Formula	Case	Theory	Remark	Transition-state energy (relative to the separated reactants) [eV]	Activation barrier (from the adsorbed state) [eV]
amorphous HfO2 with 6.7 OH/nm²	reaction [C8H17O3P]H* + Hf(NMe2)4 → [C8H17O3P]Hf(NMe2)3* + HNMe2 (Hf(NMe2)4 = tetrakis(dimethylamido)hafnium) at a full inhibitor layer of octylphosphonic acid (bound by OctPO3H2 + OH* → PC8H17O3* + H* + H2O; 5.0 per nm²), lateral cell area: 1.19 nm²	rev-vdW-DF2//r2SCAN+rVV10	not checked against measurements; from a constrained structure, not a true saddle; one patch of a glass that a learned potential made; the reference layer relaxed to a lower form	7.03	7.55